1. Rb2MnHgCl6(11-20) surface in R-3, #148, 10.9 Å thin film: DFT-r2SCAN (remark: not the ground state) net magnetic moment 0.5 μB/atom
2. CuV2O6 in P-1, (110) surface, 6.4 Å film: HISS net magnetic moment 0.1 μB/atom
3. Mn2SSe2 in R-3m, #166, freestanding sheet, 1-layer: rVV10 net magnetic moment 1.5 μB/atom
4. GdAu2Si2 in I4/mmm, (100) surface, 6.3 Å film: DFT-r2SCAN net magnetic moment 1.5 μB/atom
5. CsUAgSe3(1 1 0) surface in Cmcm, #63, 8.1 Å thin film: DFT-PBEsol net magnetic moment 0.3 μB/atom
6. Fe8Ga(1 1 0) surface in I4/mmm, #139, 17.9 Å thin film: DFT-PBEsol net magnetic moment 1.9 μB/atom
7. YFeIrSi2(1 0 0) surface in I-4m2, #119, 6.0 Å thin film: DFT-PBEsol net magnetic moment 0.2 μB/atom
8. Hf2Co4Ga3(1 1 0) surface in C2/m, #12, 11.1 Å thin film: DFT-HSE06 net magnetic moment 0.6 μB/atom
9. Ru5Ir6Co in Immm, #71: DFT-PBEsol net magnetic moment 0.0 μB/atom
10. Na3SmBr6(11-20) surface in R-3, #148, 7.4 Å thin film: DFT-PBEsol net magnetic moment 0.5 μB/atom
11. Co2Ag3Cu(11-20) surface in P3m1, #156, 6.7 Å thin film: DFT-r2SCAN net magnetic moment 0.7 μB/atom
12. TbTi2Ga4 in I4/mmm, #139: DFT-r2SCAN net magnetic moment 1.1 μB/atom
13. NiAgCu2 in R3m, (11-20) surface, 7.9 Å film: DFT-r2SCAN net magnetic moment 0.1 μB/atom
14. IrCoGe2 in Fm-3m, (110) surface, 6.3 Å film: DFT (LDA) net magnetic moment 0.0 μB/atom
15. MnSeF in P3m1: TM net magnetic moment 1.3 μB/atom
16. V2S3 (divanadium trisulfide) in R-3c, #167, (11-20) surface, 11.2 Å thin film: DFT-HSE06 net magnetic moment 0.8 μB/atom